Ca2Zn2PS2Cl (space group Imm2) was studied in PBEsol (remark: doubtful: the cell and its end members may not have kept one structure), where its energy of mixing ΔE_mix (reference states: Ca4PS2Cl and Zn4PS2Cl, both in space group I4/mmm) equals 51.41 meV atom⁻¹.

CaZn3PS2Cl (space group Immm, #71) was studied in r²SCAN (remark: doubtful: the cell and its end members may not have kept one structure), where its energy of mixing ΔE_mix (reference states: Ca4PS2Cl and Zn4PS2Cl, both in space group I4/mmm) equals 64.58 meV atom⁻¹.